Simulation summary

| Compound | Functional | Remark | Thermochemical threshold energy at 0 K [eV] |
|---|---|---|---|
| gas-phase dissociative ionization e⁻ + GaMe3(SMe2) → GaMe3⁺ + Me2S + 2 e⁻ | PBE0-D3(BJ)//ωB97X-D3(BJ) | not checked against measurements | 9.03 |